Calculated properties

Within r²SCAN, a Ga atom (bonded to 4 O; 3.00 Å from the defect) at interstitial H (charge -1; as H on metal; nearest metals Ga at 1.6 Å, Ga at 2.3 Å, Ga at 2.6 Å, Ga at 3.0 Å and Ga at 3.2 Å) in amorphous Ga-Zn oxide (Ga:Zn = 5:1) (remark: such values missed their lab check; a learned potential made the glass; usually not the lowest form at this charge) is found to have a nuclear quadrupole coupling constant C_Q of ⁷¹Ga of 16.7 MHz and an asymmetry parameter of the nuclear quadrupole interaction of 0.85.
Within optB86b-vdW on r2SCAN geometries, palladium silicide (Pd2Si) (P-62m) is found to have a heat of formation of -0.67 eV atom⁻¹. In experiments on it, the formation enthalpy is -240 kJ/mol (298 K).
Within G₀W₀@r2SCAN + r2SCAN relaxation energies, zirconium-site sodium in zirconia (ZrO2) (Pca21) (remark: the host's gap may be too narrow; the carriers probably lie mostly on the host's atoms; a doubtful quasiparticle; not converged with the cell's size; not checked against measurements) is found to have an E(+/-) - E_VBM of 1.05 eV.
Within HSE06 ΔSCF on r2SCAN+rVV10 geometries, an F atom (bonded to Ge of the surface) of reacted NF3 (split into F2N (on Ge) and F (on Ge)) on Ge(100)-(2×1) with every dimer capped by one OH and one H, the OH groups aligned on one side of the row (coverage 0.78 per nm²) (remark: other products may be lower) is found to have a binding energy Eb of the fluorine 1s level with respect to the vacuum level of the surface without adsorbates (calibrated to one measured line) of 689.00 eV.